DFT results

- V2CrRh5 (Cm): r2SCAN (remark: doubtful) net magnetic moment μ 0.2 μB/atom
- IrB (Cmcm), +3% (010) biaxial strain, out-of-plane dimension fixed: r2SCAN density of states within about 0.2 eV of the Fermi energy 0.113 states/eV per atom, strain energy per atom 41.50 meV per atom, average in-plane stress (tensile positive) 18.03 GPa
- CrPd<sub>6</sub>In (P4/mmm), under uniaxial strain of +1.5% in the [100] direction, other dimensions fixed: PBEsol net magnetic moment μ 0.0 μB/atom
- Rb<sub>2</sub>TeBr<sub>2</sub>Cl<sub>2</sub>I<sub>2</sub> (C2/m), under uniaxial strain of -4.5% in the [010] direction, other dimensions fixed: HSE06 mean distance to the closest neighbouring atom 2.851 Å, minimum distance from I to its nearest neighbors 2.916 Å, longest I–X distance (X = first-shell neighbor) 2.916 Å
- ZrNi<sub>2</sub>As<sub>2</sub> (I4/mmm): LDA enthalpy of formation -0.6 eV per atom
- Sr<sub>2</sub>HfTiO<sub>6</sub> (P4/mmm), pressure: 7.5 GPa: HSE06 ΔV/V<sub>0</sub> -3.702 %
- NaLiNb<sub>2</sub>S<sub>4</sub> (P-3m1): PBEsol cell volume per atom 16 Å^3/atom
- WHf<sub>3</sub>S<sub>4</sub>Se<sub>4</sub> (Cm), Cm configuration, 33% heteroatomic pairs: EV93 density of states within about 0.4 eV of the Fermi energy 0.218 states/eV per atom
- S₂Se₂VW (#187): PBEsol density of states within about 0.2 eV of the Fermi energy 0.396 states/eV per atom, spin polarisation of the electronic states near the Fermi level -42.60 %, largest atomic spin magnetic moment 0.836 μB
- LiAuCl<sub>2</sub> (R-3m): HSE06 calculated energy band gap 4.2 eV
- GaAlAs<sub>2</sub> (Cm): LDA average electron effective mass 0.07 m₀
- Ga<sub>3</sub>Al<sub>4</sub>N<sub>3</sub>As<sub>4</sub> (Imm2): MACE-MPA-0 (machine-learned potential) (remark: doubtful: it relaxed to a cell whose proportions differ from the given one's by over 8%) cell volume per atom 17 Å^3/atom